{"formula": "(010) orthorhombic MoP2 surface", "sg": "Cmc2_1, no. 36", "xc": "r²SCAN+rVV10", "surface energy per unit area [J/m²]": 1.66}